| crystal | functional | remark | result |
|---|---|---|---|
| amorphous Ti29Y29Zr25Si17 oxide | DFT-r2SCAN | a learned potential made the glass | static relative permittivity ε_r 19.3 |
| amorphous La63Zr37 oxide | r2SCAN+rVV10 | a learned potential made the glass | mass density ρ_m 5.956 g/cc; Young's modulus 94.5 GPa; mean cationic coordination number ⟨CN⟩ 6.52; bond length (mean) 2.352 angstrom; ΔE_f -3.71 eV per atom |
| GeSbSeS glass (atomic ratio Ge:Sb:Se:S = 9:32:28:31) | r2SCAN with HSE06's shift | a learned potential made the glass | n(1550 nm) 2.853 |
| AgAsS glass (atomic ratio Ag:As:S = 5:37:58) | r2SCAN+rVV10 | a learned potential made the glass | mass density ρ_m 3.431 g/cc; Young's modulus 19.3 GPa; average coordination number 2.58; bond length (mean) 2.329 angstrom; ΔE_f -0.0498 eV per atom |